Calculated properties

* Mo(NMe2)4 adsorbed on bare Mo(110), coverage 0.89 per nm², intact: r2SCAN+rVV10 (remark: partly dissociated, with a bond stretched by over 18%) shortest adsorbate Mo–surface Mo bond length 2.58 Å, shortest N-Mo bond length between adsorbate and surface 2.17 Å, largest Δr(Mo–N) upon adsorption 0.417 Å, largest Δr(C–N) upon adsorption 0.024 Å, largest Δr(C–H) upon adsorption -0.013 Å